DFT results

Formula  Space group  Functional  Energy of formation [eV/atom]  experiment
CaFe2Si2  I4/mmm  r2SCAN  -0.35  -
antimony telluride  P21/m  r²SCAN+D4  -0.13  Sb2Te3 (rhombohedral, R-3m): formation enthalpy -56.5 kJ/mol (298 K)
MoTeO6  P2/c  r²SCAN+U  -1.46  -
TaW2Co2NiB3  P21/c  LDA  -0.58  -
LiCa2ICl4  P-1  r²SCAN+rVV10  -2.41  -
CsCuTeS7  P-1  r²SCAN+rVV10  -0.27  -
MgNiO3  R3c  r²SCAN+U  -1.56  -
Ag8PbMg16CdGa6S32  P1  r²SCANh  -1.11  -